The initial uptake of tricarbonyl(trimethylenemethane)ruthenium after the inhibitor benzaldehyde (100 Pa; a layer with a one-molecule gap in each cell wherever it stays) on Ru(0001) (bare) versus SiOCH, represented by methylated amorphous SiO2 with 2.8 Si–CH3 and 1.4 OH per nm² (precursor partial pressure 10 Pa) was studied in transition-state theory on optB88-vdW//r²SCAN+rVV10 (no better than guessing on published processes) (remark: r2SCAN+rVV10 missed its lab check on sticking probabilities; first steps on ideal surfaces, not a film's selectivity; one patch of a glass that a learned potential made; the limits are for a further step that takes 1 s or no time; the slab may have a lower form; this approach missed its lab check on selectivity; uptake on Ru(0001) may be too high; uptake on SiOCH is rough), where its lower limit of log10 r_uptake(Ru(0001)) − log10 r_uptake(SiOCH) at 250 °C equals 3.8, its lower limit of log10 r_uptake(Ru(0001)) − log10 r_uptake(SiOCH) at 350 °C equals 3.1, its orders of magnitude by which uptake on Ru(0001) is faster than on SiOCH at 250 °C, upper limit equals 5.5 and its orders of magnitude by which uptake on Ru(0001) is faster than on SiOCH at 350 °C, upper limit equals 6.6.